formula & space group & case & theory & remark & distance between Fe and its nearest neighbor N in the +1 charge state [Å] & Fe displacement from the ideal lattice site, charge state +1 [Å] \\
\hline
Si$_2$CN$_4$ & Aea2 & Fe$_{Si}$ center & DFT-r2SCAN & this charge state isn't settled & 1.80 & 0.09 \\